1. TaZrSi2 (R-3m, no. 166), Ti_Zr, 1 of 7 replaced: GGA-PBE density of states within about 0.4 eV of the Fermi energy 0.521 states/eV per atom